Computed values

| Compound | Symmetry | Case | Theory | Remark | Result | experiment |
|---|---|---|---|---|---|---|
| TlBiI4 | Cmmm, no. 65 | - | PET-OMAD-S (machine-learned potential) | - | mean atomic volume 46.2 A^3/atom | - |
| Al4P2AsSb | Pmm2 | -1% biaxial strain in the (010) plane | r2SCAN | - | hole effective mass (harmonic mean over directions) 0.364 m0; energy relative to the unstrained structure 2.232 meV per atom; average in-plane stress (tensile positive) -1.594 GPa | - |
| tetragonal WO3 | P4/ncc | at 4 GPa | vdW-DF-C09 | - | lowest zone-centre optic mode frequency (negative when imaginary) -81.92 cm-1 | - |
| CrNiSe2 | P-3m1 | - | r2SCAN | - | electronic DOS in a window of about ±0.2 eV centered on the Fermi energy 0.296 states/eV per atom; spin polarization around the Fermi energy 97.62 %; highest spin magnetic moment among all atomic sites 3.001 μ_B | - |
| GeZnO2 | P4mm, no. 99 | - | r2SCAN | - | conduction-band effective mass 0.56 m0 | - |
| Sr3RuMnO7 | I4mm | - | r2SCAN | - | magnetization M 0.47 μB per atom | - |
| MnRuAs | P-62m | at 1.5 GPa | PBEsol | - | magnetization M 1.30 μB per atom | MnRuAs (Fe2P type, P-62m) at ambient pressure: saturation moment per atom 1.3 μB |
| ordered Ge0.5Si0.5O2 | Cmmm, no. 65 | +2% strain applied along the [100] axis | GW (G0W0 from PBE) | - | calculated E_g 4.93 eV | - |
| Ti3Ag | Pm-3m, no. 221 | -2% equibiaxial strain in (001) | PBEsol | - | electronic DOS in a window of about ±0.2 eV centered on the Fermi energy 1.835 states/eV per atom; average Fermi velocity 1.590 10⁵ m/s | - |
| AsNbO4 | Pna21, no. 33 | ε = +2.4% along [001], all other strain components zero | PBE | - | conduction-band effective mass 2.66 m0 | - |
| Mg3ZnO4 | Cmmm | - | PBEsol | - | lowest zone-centre optic mode frequency (negative when imaginary) 156.4 cm-1; ⟨ε_∞⟩ 3.591; long-wavelength index of refraction (isotropic average) 1.895 | - |
| ordered SnGe1.5Si0.5N4 | C2, no. 5 | - | PBE | - | shortest Si nearest-neighbour distance 1.768 Å; longest Si–neighbour distance in the first coordination sphere 1.768 Å | - |
| TaNbWSi6 | P2 | - | LDA | - | electronic DOS in a window of about ±0.2 eV centered on the Fermi energy 0.297 states/eV per atom | - |
| Cd3Hg3S5Se | P3m1, no. 156 | - | r2SCAN | - | calculated E_g 0.34 eV | - |
| Co3NiGeSi3 | Pm, no. 6 | - | revPBE | - | mean atomic volume 12.4 A^3/atom | - |
| ScAlN2 | P3m1 | at 20 GPa | r2SCAN | without LO-TO splitting | highest optical phonon frequency at Γ 765 cm-1 | - |